DFT results

revPBE run on Bi2KCsO6 [Fm-3m] finished: density of states within about 0.4 eV of the Fermi energy = 0.513 states/eV per atom
PBE run on HfSSe [P3m1], isolated sheet, 5 layers finished: average electron effective mass = 0.40 m₀
MACE-MPA-0 (machine-learned potential) run on BiIn2Ag3O6 [C2/m] finished: bulk elastic modulus = 92 GPa
r2SCAN run on CuCrS2 (copper chromium disulfide) [R3m], neutral S self-interstitial, 28-atom cell, from the pure elements finished: E_form = 1.90 eV
PBEsol run on cubic titanium(II) hydride(1 1 0) surface, 9.3 Å film finished: slab thickness d between the centres of the outermost atoms = 7.881 angstrom, shortest nearest-neighbor distance = 1.781 angstrom
LDA run on alpha-elemental bismuth(0001) surface, 7.7 Å film finished: WF = 4.39 eV [experiment: Bi (R-3m): work function 4.35 eV (polycrystal)]
PBE run on MnS (manganous sulfide) [Cmc2_1], substitutional As impurity at the S site, 1 in 16 finished: calculated largest energy gap near the Fermi level = 0.730 eV, calculated HOMO-LUMO energy gap ΔEHL = 0.207 eV
r2SCAN run on In3Au3Hf2 [P-4m2] finished: volume = 19.8 Å3/atom
r2SCAN run on NbTi3C4 [Pmmm] finished: density of states within about 0.4 eV of the Fermi energy = 0.240 states/eV per atom
LDA run on CdCl2-type nickelous chloride, isolated sheet, 1 layer finished: CBM depth below vacuum = 5.47 eV
PBE run on NbReSi [P-62m], (10-10) surface, 17.9 Å film finished: nearest-neighbor distance averaged over all atoms = 2.528 angstrom, slab thickness d between the centres of the outermost atoms = 16.23 angstrom, shortest nearest-neighbor distance = 2.364 angstrom
HSE06 run on ZnHgSeTe(11-20) surface [P3m1], 6.4 Å film finished: calculated VBM–CBM gap = 2.24 eV